Simulation summary

diamond cubic Si (space group Fd-3m), Ge on Si's site next to interstitial N, net spin 0 μB at charge +1 and 1 μB at charge 0
functional: HSE06
remark: such barriers missed their lab check, and real ones can be far lower
Marcus barrier height for hole trapping at the defect with charge 0: 0.23 eV